Compound & Space group & Case & Functional & Remark & Result \\
\hline
clean Ru(0001) & - & reaction [C5H7O2]* + MoCl5 → Cl* + [C5H7O2]MoCl4* at a full inhibitor layer of acetylacetone (enol) (bound by Hacac → C5H7O2* + ½ H2; 2.5 per nm²), surface cell area 1.57 nm², p = 10 Pa & transition-state theory on optB88-vdW//r2SCAN+rVV10 & not checked against measurements; from a constrained structure, not a true saddle; the top may be a constrained point on the way into the layer; with estimated vibrations & log10 of the reverse rate constant in s⁻¹ (400 °C) 5.7 \\
gaseous SbO2Cl & - & name: chlorodioxoantimony & ωB97M-V without VV10//ωB97X-D3(BJ) & - & dipole moment 1.49 D \\
three-layer MoSe$_2$/MoSe$_2$/WSe$_2$ van der Waals heterostructure in the AbA BaB AcA configuration (listed from the bottom up) & - & stacking sequence read from the bottom up, capital letters denote anions, lattice-matched by strain & r2SCAN+rVV10 & not checked against measurements & share of the conduction band minimum on layer 2 from the bottom 53 %; share of the conduction band minimum on layer 3 from the bottom 6 % \\
Si & - & Os$_{\mathrm{i}}$, energetically preferred configuration in each charge state & r²SCAN & - & relaxation volume (charge 0) 0.9 Å³; slope of the formation energy with tensile biaxial strain in the (001) plane (charge 0) -7 meV/%; slope of the formation energy with tensile strain under uniaxial stress along [110] (charge 0) -3 meV/% \\
atomic N adsorbed on β-Si$_3$N$_4$(0001) with 6.0 OH and 6.0 NH per nm² & - & 0.67/nm² coverage & HSE06-D3//r2SCAN+rVV10 & not checked against measurements; the surface is metastable, as it has a lower form; a bond of the surface opens & adsorption energy (negative if bound) -1.36 eV; adsorption energy (against half a free N2 molecule) 3.55 eV \\
yttrium-doped ZrO$_2$, monoclinic P21/c polymorph, 12.5% cation-site substitution, 3.12% of O sites vacant as compensation & - & on a (111) polar-phase template at +2% epitaxial strain, in its own energetically favored orientation, one Zr$_{28}$Y$_4$O$_{62}$ quasirandom configuration & r²SCAN & not checked against measurements & shortest edge of the pseudocubic cell 5.054 Å; middle edge of the pseudocubic cell 5.192 Å; longest edge of the pseudocubic cell 5.366 Å \\
YAlSi & Cmcm & r2SCAN-optimized geometry with lattice parameters a < c < b & r²SCAN & - & product ρλ of resistivity and mean free path (constant mean free path, along a) 13.2 ×10⁻¹⁶ Ω m²; product ρλ of resistivity and mean free path (constant mean free path, along b) 34.4 ×10⁻¹⁶ Ω m²; product ρλ of resistivity and mean free path (constant mean free path, along c) 20.3 ×10⁻¹⁶ Ω m²; product ρλ of resistivity and mean free path (constant mean free path, from the conductivity's mean over directions) 19.5 ×10⁻¹⁶ Ω m² \\
InGaZnO$_4$ in the amorphous state & - & O atom (neighbours Ga at 1.89 Å (which has 4 O), Zn at 1.93 Å (4 O), In at 2.02 Å (4 O); 3.0 Å from the defect) at an O vacancy holding one H (charge 0; as H on metal; the missing O was bonded to 2 In, 1 Ga and 1 Zn; nearest metals In at 1.9 Å, In at 2.1 Å, Zn at 2.2 Å, Ga at 3.3 Å and Ga at 3.4 Å) & LAK on r2SCAN geometries & not checked against measurements; a learned potential made the glass; it may ionize in a larger cell; this form is never the stable one in HSE06 & isotropic ¹⁷O hyperfine coupling -40.0 MHz; principal ¹⁷O hyperfine value (smallest in size) -29.4 MHz; principal ¹⁷O hyperfine value (middle in size) -29.6 MHz; principal ¹⁷O hyperfine value (largest in size) -60.8 MHz \\
amorphous phase of In-Ga-Zn-O with 2:3:1 cation stoichiometry & - & O atom (bonded to 2 In, 1 Ga and 1 Zn; 2.80 Å from the defect) at an O vacancy holding one H (charge -1; as H on metal; the missing O was bonded to 1 In and 2 Ga; nearest metals Ga at 1.8 Å, Ga at 1.8 Å, In at 2.1 Å, Ga at 3.6 Å and Ga at 3.6 Å) & LAK on r2SCAN geometries & such values missed their lab check; a learned potential made the glass; it may ionize in a larger cell; metals trap two of the electrons, and in HSE06 such forms are almost never as stable as charge +1 & quadrupole coupling C_Q of ¹⁷O 2.75 MHz \\
gas-phase dissociative electron attachment e⁻ + dmap → (CH3)2NCH2CHO + CH3⁻ & - & parent molecule: 1-dimethylamino-2-propoxyl radical & PBE0-D3(BJ)//ωB97X-D3(BJ) & not checked against measurements & thermochemical threshold energy at 0 K 0.71 eV \\
h-BN monolayer, free-standing, with a 21.8° tilt grain boundary of 5- and 7-membered rings with like-atom B-B bonds, and one Re atom & - & - & RPBE on r2SCAN+rVV10 geometries & the same calculation in r2SCAN+rVV10 missed its lab check & energy relative to an adatom on the pristine sheet (at its deepest site) -1.11 eV; energy relative to an adatom on the pristine sheet (at the transition state for passing through) 0.75 eV \\
MoSi$_2$ & I4/mmm & freestanding nanowire (growth direction [100], diameter 0.46 nm), Mo$_2$Si$_2$ per period, 4 atoms in total & PBEsol on rescaled r2SCAN geometries & this method missed its lab check on elements' work functions & work function 4.20 eV \\
hydrogenated amorphous carbon (a-C:H, 36 at.% H, C$_{96}$H$_{54}$ cell) & - & one N2 molecule, at the minimum-energy site of one simulation cell, centre 2.86 Å from the closest atom of the guest-free glass, closest contact N···H = 2.62 Å & rev-vdW-DF2 on r2SCAN+rVV10 geometries & not checked against measurements; the glass is a bond-switching model; for the intact gas, which may also react with the glass & solution energy (from the free gas, negative if bound) -0.35 eV \\
gas-phase reaction NH3 + cyclo[NHSiH2NHSiH2] → NH2SiH2NHSiH2NH2 & - & second reactant: a molecular model of a silazane ring of two Si; surface modeled: silicon nitride & PBE0-D3(BJ)//ωB97X-D3(BJ) & not checked against measurements; a structure keeps a stray imaginary mode & reaction enthalpy at 298 K -87.8 kJ/mol \\
an intermediate of the gas-phase ligand exchange Rh(MeCp)(chd) + AlH3 → RhH(chd) + AlH2(MeCp) & - & singlet, with both the old and the new bonds; chd: 1,3-cyclohexadiene & PW6B95-D3(BJ)//ωB97X-D3(BJ) & not checked against measurements & enthalpy at 298 K relative to the separated reactants -76.8 kJ/mol \\
PtSn4-type IrSn$_4$ & - & after r2SCAN structural relaxation, unit cell with c < a < b & r2SCAN+SOC & - & mean Fermi velocity 6.78 ×10⁵ m/s \\
4H-SiC & P63mc & Mg on C's site, 4H polytype, quasi-cubic (k) C site, charge +2, 2 unpaired electrons, Mg relaxed off the site, no free-carrier scattering, 1e20 defects/cm³ & r2SCAN + T-matrix and Boltzmann transport & this method missed its lab check on dopants that give free carriers; leaves out scattering by the defect's spin or reorientation & mean phonon-defect scattering rate from the mass change alone (2 THz) 0.014 ns⁻¹; mean phonon-defect scattering rate from the mass change alone (3 THz) 0.073 ns⁻¹; mean phonon-defect scattering rate from the mass change alone (4 THz) 0.25 ns⁻¹; mean phonon-defect scattering rate from the mass change alone (6 THz) 1.7 ns⁻¹; mean phonon-defect scattering rate from the mass change alone (8 THz) 8.7 ns⁻¹; mean phonon-defect scattering rate from the mass change alone (12 THz) 8.1 ns⁻¹ \\
the reaction CHNH* → HCN* + H* on Al-terminated RuAl(100) & - & - & harmonic transition-state theory on r2SCAN+rVV10//rev-vdW-DF2 & the same calculation in rev-vdW-DF2 missed its lab check on barriers; a much lower path may exist & log10 of the forward rate constant in s⁻¹ (200 °C) -4.0; log10 of the forward rate constant in s⁻¹ (300 °C) -1.0; log10 of the forward rate constant in s⁻¹ (400 °C) 1.1; log10 of the backward rate constant in s⁻¹ (300 °C, per site at unit coverages) 1.4 \\
H-covered (0001) surface of GaN & - & reaction GaCl3(g) + H* → GaCl2* + HCl(g) (exchange with a surface group; the molecule's Cl atom bonds to the surface group's H atom, and the rest of the molecule stays on the surface) at a surface Ga atom, H adatoms at 0.75 per surface atom, 1.05 nm² cell & RPBE//r2SCAN+rVV10 & not checked against measurements & adsorption energy before reaction (negative if bound) -0.52 eV; reaction energy (from the separated reactants to the separated products) -0.26 eV; reaction energy (from the separated reactants to the adsorbed products, before desorption) -0.13 eV; desorption energy of the gaseous product -0.14 eV \\
Ga$_2$O$_3$ in the amorphous state & - & Ga atom (neighbours O at 1.82, 1.89, 1.95, 2.04 and 2.04 Å; nearest metal Ga at 3.11 Å; 2.0 Å from the defect) at an O vacancy (charge +2; the missing O was bonded to 3 Ga; nearest metals Ga at 1.7 Å, Ga at 2.0 Å, Ga at 2.0 Å, Ga at 3.0 Å and Ga at 3.5 Å) & r2SCAN ΔSCF & not checked against measurements; a learned potential made the glass; includes a lasting rearrangement of the glass; without the cell's charged background, about 0.2 eV higher per unit of positive charge & core-level Ga 2p binding-energy shift (relative to its element's mean in the defect-free film) 0.18 eV \\
polar orthorhombic (Pca21) ZrO2 with La on 3.12% of the cation sites, Al on 3.12% of the cation sites and compensating vacancies on 1.56% of the O sites & - & stress-free, one quasi-random Zr30LaAlO63 cell, uniform polarization reversal through the tetragonal structure & r2SCAN+rVV10 & not checked against measurements & switching barrier 27.2 meV per formula unit; energy of the reversed state relative to the start, with the dopants left in place 19.5 meV per formula unit; spontaneous polarization (half the charge switched along c) 47.5 μC/cm² \\
gas-phase reaction HfI4 + Si(OCH3)(OSiH3)3 → Hf(CH3O)I3 + SiI(OSiH3)3 & - & second reactant: a molecular model of a methoxy group; surface modeled: silica & transition-state theory with Eckart tunneling on ωB97M-V//ωB97X-D3(BJ) & not checked against measurements; another of the model's groups binds in the highest saddle, which may lie too low; overstated, as the saddle lies below the reactants & log10 of the reaction probability per collision (100 °C, high-pressure limit) -8.6; log10 of the reaction probability per collision (200 °C, high-pressure limit) -8.5; log10 of the reaction probability per collision (300 °C, high-pressure limit) -8.4; log10 of the reaction probability per collision (400 °C, high-pressure limit) -8.2 \\
alpha-quartz SiO$_2$ & P3$_2$21 & vanadium incorporated on the Si sublattice, energetically preferred configuration in each charge state & HSE & not checked against measurements & transition level above valence band (+1/0) 2.85 eV; pressure coefficient of the transition level's height above the valence band (+1/0) 42 meV/GPa; pressure coefficient of the transition level's depth below the conduction band (+1/0) 63 meV/GPa \\
B2 YAu & - & r²SCAN geometry & PBEsol + Boltzmann transport with a constant relaxation time & the same calculation in r2SCAN missed its lab check on Hall coefficients for a constant mean free path & ordinary weak-field Hall coefficient at 295 K (negative if electron-like) 0.864 ×10⁻¹⁰ m³/C \\